First-principles data

Crystal  Space group  Case  Method  Remark  Result
Ba2PtSi  Amm2  Cs_Ba defect (next to 6 Ba, 3 Pt and 4 Si), 1 in 16  r2SCAN+SOC  -  electronic density of states near the Fermi level (within about 0.4 eV) 0.551 states/eV per atom
AgZn4  C2/m  -  HSE06  -  electronic density of states near the Fermi level (within about 0.2 eV) 0.236 states/eV per atom
AgNCO  P21/m  Sn_N defect, 1 in 8  rVV10  -  calculated maximum gap around the Fermi energy 1.015 eV; calculated energy separation between the highest filled and lowest empty states 0.281 eV
La2Pd3IrSn4  C222  In substituting for Pd (4-fold site), 1 in 9  r2SCAN  -  electronic density of states near the Fermi level (within about 0.4 eV) 0.527 states/eV per atom
Be4CdTe5  I-4m2  (100) surface plane, 8.1 Å film  r2SCAN  -  specific surface energy 0.36 J/m2
Au5Ag4Al  P4/mmm  (110) surface plane, 8.3 Å film  LDA  -  workfunction 4.76 eV
RbICl  P-1, #2  K replacing Rb, substituted fraction x = 1/10  PBEsol  -  substitution energy E_sub 0.06 eV
NiAs-type barium oxide  P63/mmc  (11-20) surface plane, 15.0 Å film  MACE-MPA-0 (machine-learned potential)  -  specific surface energy 0.54 J/m2
MgZnSnO4  Imma  v_O^{0} defect (next to 1 Mg, 2 Sn and 1 Zn), 28-atom cell  HSE06  -  calculated maximum gap around the Fermi energy 2.132 eV; calculated energy separation between the highest filled and lowest empty states 2.132 eV
Sr4LiHgPd8Sb6  I-42m  -  r2SCAN  -  calculated bandgap 0.00 eV
TiVC  R3m  (11-20) surface, 4.5 Å film  r2SCAN  -  mean NN distance 2.002 Å; height difference between the highest and lowest nuclei in the film 2.924 Å; separation of the closest pair of atoms 1.958 Å
ordered YSc3Sb0.5As3.5  Imm2  -  PBEsol  -  energy relative to the composition-weighted average of YSc3Sb4 and YSc3As4 in their Cmmm forms 20.01 meV atom⁻¹
TaNbSn  I4mm  -  PET-MAD-S 1.6 (machine-learned potential)  -  E_form -0.07 eV atom⁻¹
HfTa2Nb3N6  P-6m2  -  r2SCAN  -  lattice parameter a 2.987 Å; c lattice constant 16.73 Å
Zr2Ti2VN5  R-3m  Va_V^{0} defect, 40-atom cell  r2SCAN  -  average outward movement of the atoms coordinating the defect site 0.066 Å; largest displacement of a host atom 0.103 Å
calcium fluoride  P-62m  H_i^{0} defect, 27-atom cell  WC  -  net spin magnetic moment per cell 1 Bohr magnetons; maximum local spin moment 0.366 Bohr magnetons
Ta3Mo  P21/m  (001) surface plane, 11.0 Å film  r2SCAN+SOC  -  electronic density of states near the Fermi level (within about 0.2 eV) 0.902 states/eV per atom
Cu3Zn  Pm-3m  (111) surface, 4.2 Å film  AM05  doubtful: it includes the strain energy of another functional's geometry  specific surface energy 1.81 J/m2
tetragonal perovskite potassium niobate  -  Eu_K defect, 1 in 6  DD-RSH-CAM  -  calculated energy separation between the highest filled and lowest empty states 0.000 eV
K2CdGeO4  I-4  -  vdW-DF2  -  calculated bandgap 2.39 eV
Ca2HFBr2  P-4m2  -  rVV10  -  compression modulus 32 GPa
NaCaP  F-43m  (110) surface, 4.7 Å film  PET-OMat-S (machine-learned potential)  -  specific surface energy 0.50 J/m2
TaNb4Ge3  I4/mcm  -  PBEsol  without LO-TO splitting  highest optical phonon frequency at Γ 302 cm^-1
Ti5MoC4Si2  P3m1  Ti_Mo^{0} defect, 48-atom cell  PBEsol  -  electronic density of states near the Fermi level (within about 0.4 eV) 0.324 states/eV per atom